Simulation summary

Within RPBE//rev-vdW-DF2, O₃(ads) → O₂(ads) + O(ads) on Ru(0001) at a C₂H₅ precoverage of 2.9 nm⁻² (cell cross-section 1.02 nm^2) (remark: the layer rearranges into a higher form than its reference, and a lower one may exist; the search may have missed a lower arrangement of the layer; no saddle, as the path falls straight to the products; a reactant or product has no intact minimum) is found to have a top of the proposed energy profile, with the gas-phase reactant as the zero of energy of -2.11 eV.